Simulation summary

ferroelectric orthorhombic hafnium oxide, interstitial O paired with an interstitial H atom, charge 0, spin 1/2, about C1 symmetry, nucleus: Hf with 7 O at 2.02 to 2.24 Å, 2.08 Å from the atom with the most spin | HSE06 hybrid DFT (remark: this charge is never the stable one; the electron may be partly the host's own; the isotropic part lacks core polarization) | A_iso(¹⁷⁷Hf) -23.0 MHz | axial part (A∥ − A_iso)/2 of the ¹⁷⁷Hf hyperfine tensor -0.57 MHz
HfZrO4 (Pc), Sb on Hf's site, polar orthorhombic phase, Hf and Zr in alternate (001) planes, charge -2, spin 1/2, about C1 symmetry, nucleus: Hf with 7 O at 2.01 to 2.22 Å, 3.44 Å from the atom with the most spin | HSE06 hybrid DFT (remark: hardly checked against measurements for such a metal; this charge is never the stable one; a lower, rearranged state exists; the isotropic part lacks core polarization) | A_iso(¹⁷⁷Hf) 14.1 MHz | axial part (A∥ − A_iso)/2 of the ¹⁷⁷Hf hyperfine tensor -0.73 MHz
tetragonal hafnium silicate (HfSiO4) (I4_1/amd), O vacancy defect paired with an O vacancy defect, charge +1, spin 1/2, about C2v symmetry, nucleus: Hf with 7 O at 2.03 to 2.25 Å, 3.67 Å from the atom with the most spin, mean of 2 alike | HSE06 hybrid DFT (remark: hardly checked against measurements for such a metal; the orbital term is left out, and may be large; the isotropic part lacks core polarization) | A_iso(¹⁷⁷Hf) 36.9 MHz | axial part (A∥ − A_iso)/2 of the ¹⁷⁷Hf hyperfine tensor 4.95 MHz